Task: estimate the DFT-HSE06 result for Rb2HfF4Br2 in No. 12.
Answer: theoretical band gap 6.26 eV

Task: estimate the HSE12s result for CePtSi in I41md.
Answer: volume 20.0 Å³/atom

Task: estimate the DFT-HSE06 result for cubic perovskite SrNbO3 in Pm-3m (remark: doubtful: it includes the strain energy of another functional's geometry).
Answer: formation energy -2.87 eV/atom

Task: estimate the TASK result for HfTiSe3 in No. 11.
Answer: theoretical band gap 0.00 eV